First-principles data

With rev-vdW-DF2, we obtain for Rh(CH2CHCH2)(CO)2(a) → Rh(CO)2(a) + CH2CHCH2(a) on Rh(111) precovered with 6.0 × 10¹⁴ NH/cm² (supercell area of 1.01 nm²) (remark: the barrier may be too high, as the path starts above the reactants' lowest state; the layer rearranges into a higher form than its reference, and a lower one may exist; DFT didn't follow the whole path) a Rh-C separation at the saddle point for the dissociating bond of 2.20 angstrom, a magnitude of the imaginary frequency at the transition state in the rigid-slab approximation of 82 cm-1, a q_ads(TS), net Bader charge of -0.55 e and a zero-point energy contribution to the forward activation barrier of -0.05 eV.